## InSb3Se2Te4 [Pm, monoclinic]
PET-MAD-S 1.6+D3(BJ) (machine-learned potential) results
G_VRH: 17.03 GPa
VRH-averaged elastic modulus E: 43.09 GPa
Poisson's ratio (Voigt–Reuss–Hill average): 0.265

## W3Ta2ZrC6 [Cm, monoclinic]
PET-OMat-S (machine-learned potential) results
G_VRH: 171.4 GPa
VRH-averaged elastic modulus E: 433.6 GPa

## Sn6C5Ge [R3]
PET-MAD-S 1.6 (machine-learned potential) results
G_VRH: 65.29 GPa
VRH-averaged elastic modulus E: 163.3 GPa
C11: 208.9 GPa
C12: 74.11 GPa
C13: 46.12 GPa
C33: 232.7 GPa

## MnCrS2 [P4/mmm, tetragonal]
SevenNet-l3i5 (machine-learned potential) results
G_VRH: 34.89 GPa
VRH-averaged elastic modulus E: 90.70 GPa
C11: 118.8 GPa
C12: 64.99 GPa
C13: 40.50 GPa
C33: 150.3 GPa

## InSc5N6 [Cmmm, orthorhombic]
MACE-MPA-0 (machine-learned potential) results
G_VRH: 143.9 GPa
VRH-averaged elastic modulus E: 343.6 GPa

## Nb2SrBaO6 [P4/mmm, tetragonal]
SevenNet-0 (machine-learned potential) results
G_VRH: 70.17 GPa
VRH-averaged elastic modulus E: 185.0 GPa
Poisson's ratio (Voigt–Reuss–Hill average): 0.318
isotropic aggregate V_P: 6.618 km/s
S-wave velocity of the polycrystalline material: 3.417 km/s
elastic Debye temperature θ_D: 472.6 K

## AlGaInP3 [P3m1, trigonal], in the unit cell of InGaAlAs3
PBEsol results
G_VRH: 37.93 GPa
VRH-averaged elastic modulus E: 88.69 GPa
C11: 98.61 GPa
C12: 21.79 GPa
C13: 11.68 GPa

## Ru4Ir3 [R-3m]
PET-OMat-S (machine-learned potential) results
G_VRH: 203.1 GPa
VRH-averaged elastic modulus E: 501.0 GPa
C11: 621.4 GPa
C12: 184.4 GPa
C13: 138.7 GPa
C33: 652.4 GPa

## NiCo3GeSi3 [R3, rhombohedral]
PET-OMat-S (machine-learned potential) results
G_VRH: 89.70 GPa
VRH-averaged elastic modulus E: 232.6 GPa
C11: 320.0 GPa
C12: 128.7 GPa
C13: 126.5 GPa
C33: 311.0 GPa

## Ge2SSe [R-3m]
SevenNet-l3i5 (machine-learned potential) results
G_VRH: 31.63 GPa
VRH-averaged elastic modulus E: 79.53 GPa
C11: 96.58 GPa
C12: 30.35 GPa
C13: 40.21 GPa
C33: 77.49 GPa

## Ga4TeSe2S [P3m1, trigonal]
SevenNet-0+D3(BJ) (machine-learned potential) results
G_VRH: 13.22 GPa
VRH-averaged elastic modulus E: 34.29 GPa
C11: 63.80 GPa
C12: 23.83 GPa
C13: 12.53 GPa
C33: 39.06 GPa

## CoFeB2 [Pmn21, orthorhombic]
PET-OMat-S (machine-learned potential) results
G_VRH: 139.4 GPa
VRH-averaged elastic modulus E: 357.9 GPa

## GeNiSi [F-43m]
PET-OMat-S (machine-learned potential) results
G_VRH: 29.97 GPa
VRH-averaged elastic modulus E: 83.54 GPa
C11: 174.6 GPa
C12: 109.5 GPa
C44: 28.33 GPa
Poisson's ratio (Voigt–Reuss–Hill average): 0.394

## LiCdH2 [P4/mmm]
MACE-MPA-0 (machine-learned potential) results
G_VRH: 14.24 GPa
VRH-averaged elastic modulus E: 37.68 GPa
C11: 71.31 GPa
C12: 44.55 GPa
C13: 8.66 GPa
C33: 62.47 GPa

## Sc3BBi [Pm-3m, cubic]
MACE-MPA-0 (machine-learned potential) results
G_VRH: 50.08 GPa
VRH-averaged elastic modulus E: 119.6 GPa
C11: 135.6 GPa
C12: 29.99 GPa
C44: 48.34 GPa
Poisson's ratio (Voigt–Reuss–Hill average): 0.194

## Zn4HgS5 [I-4m2, tetragonal]
Stillinger-Weber (force field) results
G_VRH: 20.71 GPa
VRH-averaged elastic modulus E: 56.88 GPa
C11: 104.0 GPa
C12: 55.29 GPa
C13: 62.92 GPa
C33: 102.2 GPa

## AuPd3 [Pm-3m], on the lattice of AuAg3
PET-OMAD-S (machine-learned potential) results
G_VRH: 25.32 GPa
VRH-averaged elastic modulus E: 70.78 GPa
C11: 133.9 GPa
C12: 105.9 GPa
C44: 37.61 GPa

## AlGaSrTe4 [I222, orthorhombic]
MACE-MPA-0 (machine-learned potential) results
G_VRH: 15.17 GPa
VRH-averaged elastic modulus E: 37.59 GPa

## fcc Fe [Fm-3m]
MACE-MPA-0 (machine-learned potential) results
remark: not the ground state
G_VRH: 75.59 GPa
VRH-averaged elastic modulus E: 162.3 GPa
C11: 113.7 GPa
C12: 38.25 GPa
C44: 120.0 GPa
observed: Young's modulus = 120 GPa (austenite (fcc), 1185 K, dynamic technique), C11 = 154 GPa (γ (fcc), single crystal, 1428 K, adiabatic, approximate), C12 = 122 GPa (γ (fcc), single crystal, 1428 K, adiabatic, approximate), C44 = 77 GPa (fcc, 1428 K); Fe (Im-3m): shear modulus = 80 GPa (99.9+% purity)

## NiPtZr2Si4 [Pm, monoclinic]
PET-OMat-S (machine-learned potential) results
G_VRH: 57.20 GPa
VRH-averaged elastic modulus E: 151.7 GPa

## Al3PAs2 [C222, orthorhombic]
GFN1-xTB (tight binding) results
G_VRH: 31.58 GPa
VRH-averaged elastic modulus E: 82.14 GPa
highest Γ-point phonon frequency of the simulation cell: 403.4 cm^-1
energy difference ΔE with respect to the I-4m2 ordered configuration: -3.313 meV per atom

## Al6Cu5Rh [Pmmm, orthorhombic]
MACE-MPA-0 (machine-learned potential) results
G_VRH: 36.70 GPa
VRH-averaged elastic modulus E: 100.8 GPa
Poisson's ratio (Voigt–Reuss–Hill average): 0.373
isotropic aggregate V_P: 5.459 km/s
S-wave velocity of the polycrystalline material: 2.453 km/s
elastic Debye temperature θ_D: 348.4 K

## 2H-germanium
Tersoff (force field) results
G_VRH: 58.08 GPa
VRH-averaged elastic modulus E: 138.8 GPa
C11: 156.7 GPa
C12: 39.41 GPa
C13: 31.25 GPa
C33: 164.9 GPa
observed: Ge (Fd-3m): Young's modulus = 131.6 GPa (isotropic aggregate from single-crystal data); Ge (diamond cubic, Fd-3m): shear modulus = 52 GPa (300 K, square root of c44(c11-c12)/2 from single-crystal constants)

## VMoTa2C4 [R-3m, rhombohedral]
PET-OMAD-S (machine-learned potential) results
G_VRH: 161.9 GPa
VRH-averaged elastic modulus E: 413.0 GPa
C11: 513.7 GPa
C12: 186.3 GPa
C13: 224.5 GPa
C33: 461.6 GPa